Computed values

| crystal | case | theory | remark | FM slab spin moment difference, coated minus uncoated [μB per molecule] |
|---|---|---|---|---|
| pristine (111) facet of Ni | ordered monolayer of the phosphonic acid C6H7O3P (R-PO(OH)2 → RPO3* + H2, R = phenyl), packing density 3.85 molecules/nm², 2 per supercell | r2SCAN+rVV10 on rev-vdW-DF2 geometries | not checked against measurements; uncertain by about 0.2 μB | 0.2 |